Computed values

When Ga3NPAs in Imm2, #44 is calculated with PBEsol, the Debye temperature (elastic) is 410.4 K. We ran LDA on rock-salt CrN in Fm-3m (remark: not the ground state) and found that its Debye temperature (elastic) is 677.6 K. We ran LDA on RuFeS4 in P2/m, #10 and found that its Debye temperature (elastic) is 652.4 K. We ran PBE on wurtzite AlN and found that its Debye temperature (elastic) is 925.9 K. Experimentally, it has a Debye temperature of 950 K (hexagonal, from elastic constants, from polycrystalline elastic constants).